First-principles data

Q: What does r²SCAN molecular dynamics give for the recoil ejection of WH from the surface of initially bare W(110), then modified (added H: 14.2 per nm²) (kick along the outward normal to the group WH as a whole with ligands that it shared with its neighbours, which has 10 W-W, 2 W-H and 2 H-W bonds to the surface and whose W lies 1.10 Å below the highest atom, 0.85 nm² cell at 0 K, one trajectory after a recoil of 11.74 eV, the departing fragment being the kicked atoms with any ligands that hung on them, less any that have broken away)?
A: The greatest force pulling the departing fragment back is 4.26 eV/Å and the rise of the departing fragment at the greatest force is 1.95 Å.